Simulation summary

| Crystal | Symmetry | Case | Functional | Remark | Surface energy per unit area [J/m²] |
|---|---|---|---|---|---|
| (110)-oriented tetragonal CuRuMo$_2$ surface | #99 | 9.0 Å film | HSE | doubtful: it includes the strain energy of another functional's geometry | 2.11 |
| (010)-oriented orthorhombic Na$_2$K$_3$I$_5$ surface | #71 | 13.7 Å film | HSE | - | 0.08 |